{"formula": "thermal-mode ALD Ir on Ir(111) (precursor: Ir(CH2CHCH2)3, co-reactant: HCHO)", "case": "doses: 10 Pa for 2 s then 100 Pa for 10 s, with 5 s purges", "xc": "a mean-field microkinetic model on rev-vdW-DF2 (worse than guessing on published processes)", "remark": "this model missed its lab check; the precursor already loosens a ligand as it lands; the model has no sink for the precursor's carbon, so any that stays limits growth; no growth of Ir, with solid C favoured; that may be false, as this functional puts deposition too far uphill", "net Ir growth per cycle (100 °C) [atoms/nm²]": 0.10}
{"formula": "sinoite (Si2N2O)", "case": "N_O–Al_Si, charge 0, spin 1, about C1 symmetry, nucleus: N with 3 Si at 1.70 to 1.73 Å, 2.71 Å from the atom with the most spin", "xc": "PBEsol on HSE06 geometries", "isotropic ¹⁴N hyperfine coupling a [MHz]": 3.00, "axial ¹⁴N hyperfine coupling b (A∥ = a + 2b) [MHz]": 1.94, "quadrupole coupling eQVzz/h of ¹⁴N [MHz]": -1.64, "net spin on the atom (in its Voronoi cell) [electrons]": 0.074}
{"formula": "unpassivated TiN(100) surface", "case": "etch step O3(g) → O (on 1 Ti) + O2 (on 2 Ti) (O3 breaking its O-O bond), 1.16 nm² cell", "xc": "rev-vdW-DF2//r2SCAN+rVV10", "remark": "not checked against measurements", "adsorption energy before reaction (negative if bound) [eV]": -4.36, "reaction energy (from the separated reactants to the product) [eV]": -7.13}
{"formula": "Mo(110) (clean)", "case": "band of the rock of CH3 bonded to N (mixed with the antisymmetric N-C stretch of CH3 bonded to N; the 4th highest in wavenumber of 4 such; one mode per cell) at the reacting site before the step NMe2* → MeN=CH2* + H* (earlier: NMe2 is adsorbed alone), 1.1 nm² cell", "xc": "r2SCAN+rVV10", "share of the named motion in the band [%]": 45}
{"formula": "tetragonal Pt2Si", "sg": "I4/mmm", "xc": "DFT-r2SCAN", "Bader charge of Si (on the site beside 8 Pt) [e]": 1.61}
{"formula": "fully passivated Ge(100)-2×1 with one OH on each dimer atom along one side of the row and one H on each along the other", "case": "band of the antisymmetric Hf-N stretch of N bonded to two C and Hf (mixed with the N-C stretch of CH2 bonded to C and N; rock of CH3 bonded to N; one mode per cell) at the reacting site after the step O-H* + Hf(NEtMe)4 → O-Hf(NEtMe)3* + HNEtMe, 1.3 nm² cell", "xc": "DFT-PBEsol", "remark": "not checked against measurements; the product may have lower forms; rough, from few k-points", "infrared intensity (per cell, summed over both in-plane directions) [km/mol]": 25}
{"formula": "rutile TiO2", "sg": "P42/mnm", "case": "Co on Ti's site, charge +1, spin 1, about C1 symmetry, nucleus: Ti with 6 O at 1.82 to 2.17 Å, 2.17 Å from the atom with the most spin", "xc": "PBEsol on HSE06 geometries", "remark": "hardly checked against measurements for such a metal; this charge is never the stable one", "isotropic ⁴⁷Ti hyperfine coupling a [MHz]": 0.84, "axial ⁴⁷Ti hyperfine coupling b (A∥ = a + 2b) [MHz]": -0.12}
{"formula": "fluorinated monoclinic HfO2(-111) surface with 18.3 F atoms per nm²", "case": "recoil ejection of O from the surface, kick 50° from the outward normal at a random open azimuth to the O atom, which has 3 O-Hf bonds to the surface and lies 1.84 Å below the highest atom, 1.31 nm² cell at 0 K, one trajectory after a recoil of 14.48 eV", "xc": "r2SCAN molecular dynamics", "magnetic moment within the O's atomic spheres (at 6.29 fs) [μB]": 0.00, "magnetic moment within the O's atomic spheres (at 12.75 fs) [μB]": 0.00, "magnetic moment within the O's atomic spheres (at 20.53 fs) [μB]": 0.67, "magnetic moment within the O's atomic spheres (at 30.8 fs) [μB]": 1.16, "magnetic moment within the O's atomic spheres (at 41.67 fs) [μB]": 1.33, "magnetic moment within the O's atomic spheres (at 54.49 fs) [μB]": 1.46}
{"formula": "tetragonal GeO2", "case": "point defect N_O, net spin 1 μB at charge 0 and 0 μB at charge -1", "xc": "DD-r2SCAN", "mass-weighted displacement ΔQ between the charge states (0/-1) [amu^½ Å]": 1.77, "largest displacement of an atom between the charge states (0/-1) [Å]": 0.14}
{"formula": "cubic Al2Sc", "sg": "Fd-3m", "case": "freestanding (111) thin film (t = 1.09 nm), 9 atomic layers, both faces Al-terminated and cut 1.64 Å above the next Sc layer", "xc": "DFT-r2SCAN", "remark": "not checked against measurements", "excess energy over the bulk crystal (0 K, surplus atoms referred to Al metal) [eV/atom]": 0.199, "excess energy per nominal surface area (0 K, surplus atoms referred to Al metal) [J/m²]": 0.97}
{"formula": "zinc-blende InP", "case": "point defect In_P, charge 0, spin 1, about C3v symmetry, nucleus: In with 4 In at 2.65 to 2.79 Å, part of the defect and with the most spin", "xc": "DFT-HSE06", "remark": "the isotropic part lacks core polarization", "isotropic ¹¹⁵In hyperfine coupling a [MHz]": -177, "axial ¹¹⁵In hyperfine coupling b (A∥ = a + 2b) [MHz]": -72.6}
{"formula": "Cl-covered Pd(111) at a coverage of 5.1 Cl atoms/nm², starting from the clean surface", "case": "removal of one surface atom as PdCl2(g), 0.79 nm² cell", "xc": "RPBE//r2SCAN+rVV10", "remark": "not checked against measurements; an upper bound; its electronic state is in doubt; r2SCAN+rVV10's magnetism here may be an artefact", "removal energy (at the easiest site found, with any ligands taken from the surface) [eV]": 3.31}
{"formula": "a-InGaZnO4", "case": "Ga atom (bonded to 4 O; 3.64 Å from the defect) at interstitial H (charge -1; as a hydroxyl; nearest metals Ga at 2.6 Å, Ga at 2.7 Å, In at 2.9 Å, Ga at 3.0 Å and Ga at 3.4 Å)", "xc": "DFT-r2SCAN", "remark": "not checked against measurements; a learned potential made the glass; metals trap two of the electrons, and in HSE06 such forms are almost never as stable as charge +1; includes a lasting rearrangement of the glass; without the cell's charged background, about 0.2 eV higher per unit of positive charge; with the core hole its sign may differ", "initial-state Ga 1s binding-energy shift (relative to its element's mean in the defect-free film) [eV]": -0.16, "initial-state Ga 1s binding-energy shift (relative to the same atom without the defect) [eV]": 0.02}
{"formula": "bimolecular gas-phase exchange SiF4 + SiH(CH3)3 → SiHF3 + SiF(CH3)3", "xc": "PW6B95-D3(BJ)//ωB97X-D3(BJ)", "remark": "not checked against measurements", "activation enthalpy at 298 K (from separated reactants, singlet path) [kJ/mol]": 133.9}
{"formula": "gaseous BBr3(py)", "case": "name: tribromo(pyridine)boron", "xc": "binary-encounter-Bethe (BEB) theory on G0W0 levels//ωB97X-D3(BJ)", "remark": "not checked against measurements", "total electron-impact ionization cross section at 70 eV [Å²]": 28.3, "total electron-impact ionization cross section at 100 eV [Å²]": 26.8, "total electron-impact ionization cross section at 200 eV [Å²]": 20.5, "total electron-impact ionization cross section at 500 eV [Å²]": 11.7, "total electron-impact ionization cross section at 1000 eV [Å²]": 7.00}
{"formula": "α-Al2O3", "case": "point defect Pt_i, charge -1, spin 1/2, about C1 symmetry, nucleus: O with 3 Al at 1.81 to 1.94 Å and 1 Pt at 2.23 Å, 2.23 Å from the atom with the most spin", "xc": "PBEsol on HSE06 geometries", "remark": "this charge is never the stable one", "isotropic ¹⁷O hyperfine coupling a [MHz]": -91.0, "axial ¹⁷O hyperfine coupling b (A∥ = a + 2b) [MHz]": -22.3, "quadrupole coupling eQVzz/h of ¹⁷O [MHz]": 2.19, "net spin on the atom (in its Voronoi cell) [electrons]": 0.136}
{"formula": "amorphous Si2N2O with one added Mn atom", "case": "charge +2, Fermi level at mid-gap, mean over cells' lowest sites", "xc": "DD-PBE0 on r2SCAN geometries", "remark": "not checked against measurements; a learned potential made the glass; the guest binds to a flaw of the glass in some cells", "solution energy (against a free Mn atom) [eV]": -1.52}
{"formula": "hexagonal TaN", "sg": "P-62m", "case": "point defect Rh_Ta, the lowest of the inequivalent sites", "xc": "DFT-r2SCAN", "Bader charge of Rh [e]": -0.12, "magnetic moment of Rh [μB]": 0, "relaxation volume [Å³]": -0.1, "shortest Rh-N distance [Å]": 2.13, "shortest Rh-Ta distance [Å]": 2.41}
{"formula": "α-quartz SiO2(10-10) with 7.6 vicinal silanols per nm², after replacing 7.6 OH per nm² by Cl", "case": "removal of one surface atom as SiCl4(g), 1.31 nm² cell", "xc": "HSE06//r2SCAN+rVV10", "remark": "not checked against measurements; an upper bound", "removal energy (at the easiest site found, with any ligands taken from the surface) [eV]": 3.05}
{"formula": "wurtzite GaN", "sg": "P6_3mc", "case": "O_N–Fe_Ga, charge +1, spin 5/2, about Cs symmetry, nucleus: Fe with 3 N at 1.94 Å and 1 O at 2.03 Å, part of the defect and with the most spin", "xc": "DFT-HSE06", "net spin on the atom (in its Voronoi cell) [electrons]": 4.147, "net s spin on the atom (in its PAW sphere) [electrons]": 0.021, "net p spin on the atom (in its PAW sphere) [electrons]": 0.086, "net d spin on the atom (in its PAW sphere) [electrons]": 3.950}
{"formula": "zinc-blende GaAs", "sg": "F-43m", "case": "Be on Ga's site next to S on As's site, charge 0, C3v symmetry, atom: the defect's S, with 1 Be and 3 Ga as neighbours", "xc": "DFT-r2SCAN", "on-site force constant (stiffest axis, with all other atoms held) [eV/Å²]": 6.92, "on-site force constant (middle axis, with all other atoms held) [eV/Å²]": 6.91, "on-site force constant (softest axis, with all other atoms held) [eV/Å²]": 5.92}
{"formula": "orthorhombic Ni2Si", "sg": "Pnma", "case": "diffusion of interstitial Li, axes b < a < c", "xc": "PBEsol on r2SCAN geometries", "remark": "not checked against measurements", "migration barrier (along [010]) [eV]": 0.66, "migration barrier (within the (100) plane) [eV]": 0.86, "migration barrier (in all three dimensions) [eV]": 1.05, "solution energy at the highest saddle (against bulk Li) [eV]": 3.45}
{"formula": "amorphous In-Ga-Zn oxide (In:Ga:Zn = 2:3:1)", "case": "In atom (bonded to 5 O at 2.04 to 2.27 Å), defect-free, quenched sample 6", "xc": "HSE06 on r2SCAN geometries", "remark": "such values missed their lab check, which had only other elements; a learned potential made the glass", "quadrupole coupling C_Q of ¹¹⁵In [MHz]": -313}
{"formula": "a 6-atom Fe cluster on bare AlN(10-10)", "case": "unreacted with the surface", "xc": "r2SCAN+rVV10", "remark": "this method missed its lab check; a larger cell may hold a lower, longer shape; the flat form isn't level", "energy of the heaped or upright form less the flat-lying form [eV]": 0.22}
{"formula": "zinc and germanium co-doped AlN, hexagonal BN-like polymorph with planarity enforced, 4.17% and 4.17% of cation sites respectively", "case": "stress-free, one quasi-random Al44Zn2Ge2N48 cell", "xc": "HSE06 on r2SCAN+rVV10 geometries", "remark": "not checked against measurements", "energy relative to the wurtzite phase [meV per formula unit]": 250.8}
{"formula": "reaction H3PO4 + Cd(OH)(SH)(H2O)2 → P(O)(OH)2(OCd(OH)(H2O)2) + H2S in aqueous solution", "case": "undissociated molecules at 1 mol/L in pure water, no explicit solvent", "xc": "ωB97M-V/SMD//B3LYP-D4", "remark": "checked against only a few measurements", "Gibbs energy of reaction at 25 °C [kJ/mol]": -9.9, "electronic energy of reaction [kJ/mol]": -33.8}
{"formula": "gas-phase oxidative addition of Cl2 to Co(CO)3 to form CoCl2(CO)3", "xc": "ωB97X-D3(BJ)", "remark": "the path may end in a higher isomer of the product", "reaction entropy at 298 K and 1 bar [J/(mol K)]": -134.0, "zero-point contribution to the reaction enthalpy [kJ/mol]": 3.9}
{"formula": "diffusion of the pair of substitutional Ru and a vacancy on Al sites along the Σ5 (210)[001] symmetric tilt grain boundary in L12 Al3Sc", "xc": "DFT-r2SCAN", "remark": "not checked against measurements; may depend on the cell's width", "migration barrier (along [1-20]) [eV]": 2.58, "migration barrier in the easiest direction minus the bulk's [eV]": -0.42, "migration barrier in the easiest direction minus the bulk's, plus the segregation energy [eV]": -2.31}
{"formula": "h-BN", "sg": "P63/mmc", "case": "C on N's site next to Mg on B's site, at the measured lattice, charge +1, spin 1/2, about Cs symmetry, nucleus: B with 3 N at 1.44 to 1.45 Å, 1.44 Å from the atom with the most spin, mean of 2 alike", "xc": "r2SCAN on HSE06 geometries", "quadrupole coupling eQVzz/h of ¹¹B [MHz]": 3.70, "net spin on the atom (in its Voronoi cell) [electrons]": 0.003}
{"formula": "amorphous WO3 with one added Ru atom", "case": "charge +3, mean over cells' lowest sites", "xc": "DFT-r2SCAN", "remark": "a learned potential made the glass", "Bader charge of Ru [e]": 1.75, "net spin moment [μB]": 3}
{"formula": "amorphous indium-zinc oxide (1:2 In:Zn)", "case": "metal with a share of the trapped electrons at an O vacancy (charge 0)", "xc": "LAK ΔSCF on r2SCAN geometries", "remark": "not checked against measurements; a learned potential made the glass; some sites may ionize in a larger cell; some sites aren't minima in HSE06; some sites include a lasting rearrangement of the glass", "core-level In 3d binding-energy shift (relative to its element's mean in the defect-free film, mean over 21 sites where that is In) [eV]": -0.22, "core-level In 3d binding-energy shift (relative to its element's mean in the defect-free film, lowest of 21 sites where that is In) [eV]": -0.65, "core-level In 3d binding-energy shift (relative to its element's mean in the defect-free film, highest of 21 sites where that is In) [eV]": 0.25, "scatter (1σ) of the core-level In 3d binding-energy shift (over 21 sites where that is In) [eV]": 0.28, "core-level In 3d binding-energy shift (relative to its element's mean in the defect-free film, mean over the 6 sites where it's bonded to 3 O) [eV]": -0.09, "core-level In 3d binding-energy shift (relative to its element's mean in the defect-free film, mean over the 10 sites where it's bonded to 4 O) [eV]": -0.20}
{"formula": "fluorinated wurtzite ZnO(10-10) slab, 11.9 F per nm²", "case": "O atom (bonded to C, and to Zn of the surface; accepting an H bond from O) of intact adsorbed hexafluoroacetylacetone (enol), coverage 0.75 per nm²", "xc": "r2SCAN ΔSCF on r2SCAN+rVV10 geometries", "remark": "its lab check passed, but had no case like this; the surface is metastable, as it has a lower form; at best metastable, as a reacted form is lower; a bond of the surface opens; less sure, as electrons probably drifted into a level that the hole pulls down", "core-level O 1s binding energy (from the vacuum level of the adsorbate-free surface, calibrated to one measured line) [eV]": 539.41, "core-level O 1s binding-energy shift (relative to the substrate's own line) [eV]": 2.24, "final-state (screening) part of the O 1s shift (relative to the substrate's own line) [eV]": 1.18}